DFT results

When Be2PAt [I-42d] is calculated with r²SCAN, the static permittivity is 11.

When ordered Ga0.2Al0.8As [I-4m2] is calculated with GGA-PBEsol, the static permittivity is 12.

We ran r²SCAN+D3(BJ) on Na2TeO4 [I4/mmm] and found that its static permittivity is 33.

When Al5PAsSb3 [Imm2] is calculated with r²SCAN+D3(BJ) (remark: doubtful), the static permittivity is 11.

We ran GGA-PBEsol on MgCaO2 [R3m] (at 4 GPa) and found that its static permittivity is 7.

We ran GGA-PBEsol on Na3Li5Te4 [P-43m] and found that its static permittivity is 9.

We ran r²SCAN on SnO2 [C2/m] and found that its static permittivity is 8. In the lab, SnO2 (cassiterite, P42/mnm) shows a static permittivity of 14 (natural mineral, dielectric-liquid separation method).

When Be2CdZn2Te5 [R3m] is calculated with GGA-PBEsol, the static permittivity is 11.

When Cu3PS4 [Pmn21] ((010) plane strained biaxially by -1.5%, remaining dimensions unchanged) is calculated with r²SCAN, the static permittivity is 10.

When InGa6P7 [Imm2] (+1.6% (001) biaxial strain) is calculated with GGA-PBEsol, the static permittivity is 13.

When HfTeH2 [R3m] is calculated with GGA-PBEsol (remark: doubtful), the static permittivity is 37.

We ran r²SCAN on Cu4TiTe4 [I-42m] and found that its static permittivity is 13.